Calculated properties

With rVV10, we obtain for HfPt2Se6 [R-3] (remark: without LO-TO splitting) an ω_max(Γ) of 212 cm^-1. Calculations on KGaGeS4 [I-4] with DFT (LDA) yield a hole effective mass (harmonic mean over directions) of 1.819 m_0, a shear modulus (VRH average) of 15.33 GPa, a polycrystalline Young's modulus (Hill) of 38.73 GPa, an elastic modulus C11 of 56.76 GPa and an elastic modulus C12 of 15.35 GPa.